DFT results

r2SCAN+rVV10 with HSE06 band edges gives the Imm2 SrSi6N8(100)/P42/mnm MgSb2O6(100) interface an Ev(SrSi6N8) - Ev(MgSb2O6) of 1.70 eV and an Ec(SrSi6N8) - Ec(MgSb2O6) of 2.87 eV.
r2SCAN+rVV10 with HSE06 band edges gives F-43m GaAs(111)B on I4/mcm TlInSe2(100) an Ev(GaAs) - Ev(TlInSe2) of -0.188 eV and an Ec(GaAs) - Ec(TlInSe2) of 0.169 eV.
r2SCAN+rVV10 with HSE06 band edges predicts that P41212 SiO2(001) on P42/nmc ZrO2(100), fit 3 has an Ev(SiO2) - Ev(ZrO2) of -0.891 eV and an Ec(SiO2) - Ec(ZrO2) of 0.972 eV.
r2SCAN+rVV10 with HSE06 band edges predicts that R-3 CaSnF6(01-12) on F-43m ZnSe(110) has an Ev(CaSnF6) - Ev(ZnSe) of -5.49 eV and an Ec(CaSnF6) - Ec(ZnSe) of 0.138 eV.
r2SCAN+rVV10 with HSE06 band edges predicts that the P21/m ZrSe3(101)/C2221 BaNb2O6(021) interface has an Ev(ZrSe3) - Ev(BaNb2O6) of 3.30 eV and an Ec(ZrSe3) - Ec(BaNb2O6) of -0.0972 eV.
r2SCAN+rVV10 with HSE06 band edges gives P-3m1 La2O3(01-11) on P-3m1 Pr2O3(01-11) (remark: 4f levels left out) an Ev(La2O3) - Ev(Pr2O3) of 0.0113 eV and an Ec(La2O3) - Ec(Pr2O3) of 0.0896 eV.
r2SCAN+rVV10 with HSE06 band edges predicts that the I-42d ZnGeP2(110)/F-43m GaP(110) interface has an Ev(ZnGeP2) - Ev(GaP) of 0.104 eV and an Ec(ZnGeP2) - Ec(GaP) of -0.241 eV.
r2SCAN+rVV10 with HSE06 band edges gives Fm-3m SrF2(111) on R-3m BaSiF6(11-20) an Ev(SrF2) - Ev(BaSiF6) of 0.779 eV and an Ec(SrF2) - Ec(BaSiF6) of -0.466 eV.
r2SCAN+rVV10 with HSE06 band edges gives Fm-3m SrF2(110) on R-3c AlF3(11-20), fit 2 an Ev(SrF2) - Ev(AlF3) of 1.03 eV and an Ec(SrF2) - Ec(AlF3) of -0.644 eV.
r2SCAN+rVV10 with HSE06 band edges predicts that the F-43m GaSb(100)/Fm-3m LiI(100) interface has an Ev(GaSb) - Ev(LiI) of 2.29 eV and an Ec(GaSb) - Ec(LiI) of -2.06 eV.
r2SCAN+rVV10 with HSE06 band edges gives the Pm-3m KMgF3(100)/P4mm PbTiO3(100) interface an Ev(KMgF3) - Ev(PbTiO3) of -3.93 eV and an Ec(KMgF3) - Ec(PbTiO3) of 3.01 eV.
r2SCAN+rVV10 with HSE06 band edges predicts that the F-43m AlP(110)/R-3m Sr3V2O8(01-12) interface has an Ev(AlP) - Ev(Sr3V2O8) of 3.35 eV and an Ec(AlP) - Ec(Sr3V2O8) of 0.387 eV.
r2SCAN+rVV10 with HSE06 band edges predicts that Fm-3m BaTe(100) on Fm-3m PbTe(110), fit 2 has an Ev(BaTe) - Ev(PbTe) of -0.363 eV and an Ec(BaTe) - Ec(PbTe) of 1.30 eV.
r2SCAN+rVV10 with HSE06 band edges gives the F-43m BAs(110)/Cmc21 Si2N2O(110) interface an Ev(BAs) - Ev(Si2N2O) of 2.58 eV and an Ec(BAs) - Ec(Si2N2O) of -2.32 eV.
r2SCAN+rVV10 with HSE06 band edges predicts that the Pnma NdScO3(100)/F-43m CdTe(110) interface (remark: 4f levels left out) has an Ev(NdScO3) - Ev(CdTe) of -2.29 eV and an Ec(NdScO3) - Ec(CdTe) of 2.54 eV.
r2SCAN+rVV10 with HSE06 band edges predicts that the R-3m Bi2Se3(0001)/C2/m As2Te3(001) interface has an Ev(Bi2Se3) - Ev(As2Te3) of -0.912 eV and an Ec(Bi2Se3) - Ec(As2Te3) of -1.36 eV.
r2SCAN+rVV10 with HSE06 band edges predicts that the Pnma SrCaSi(001)/C2221 BaNb2O6(010) interface has an Ev(SrCaSi) - Ev(BaNb2O6) of 3.84 eV and an Ec(SrCaSi) - Ec(BaNb2O6) of 0.339 eV.
r2SCAN+rVV10 with HSE06 band edges predicts that the P-3m1 CaCd2P2(10-11)/P213 ZrOS(100) interface has an Ev(CaCd2P2) - Ev(ZrOS) of 1.77 eV and an Ec(CaCd2P2) - Ec(ZrOS) of -0.0903 eV.
r2SCAN+rVV10 with HSE06 band edges gives P42/nmc ZrO2(100) on F-43m BN(110) an Ev(ZrO2) - Ev(BN) of -1.67 eV and an Ec(ZrO2) - Ec(BN) of -1.77 eV.
r2SCAN+rVV10 with HSE06 band edges predicts that the P-3m1 MgBr2(0001)/P-3m1 ZrSe2(0001) interface has an Ev(MgBr2) - Ev(ZrSe2) of -1.99 eV and an Ec(MgBr2) - Ec(ZrSe2) of 2.62 eV.
r2SCAN+rVV10 with HSE06 band edges gives the R-3c GaF3(01-12)/Pca21 ZrO2(100) interface an Ev(GaF3) - Ev(ZrO2) of -1.99 eV and an Ec(GaF3) - Ec(ZrO2) of 0.276 eV.
r2SCAN+rVV10 with HSE06 band edges gives the Fm-3m CaS(100)/Pnma YCuS2(100) interface an Ev(CaS) - Ev(YCuS2) of -0.747 eV and an Ec(CaS) - Ec(YCuS2) of -0.00323 eV.
r2SCAN+rVV10 with HSE06 band edges predicts that the Fm-3m NaI(100)/P63mc BeO(11-20) interface has an Ev(NaI) - Ev(BeO) of 2.41 eV and an Ec(NaI) - Ec(BeO) of -2.71 eV.
r2SCAN+rVV10 with HSE06 band edges predicts that Fm-3m KCl(110) on Ia-3 Y2O3(110) has an Ev(KCl) - Ev(Y2O3) of -1.50 eV and an Ec(KCl) - Ec(Y2O3) of -0.589 eV.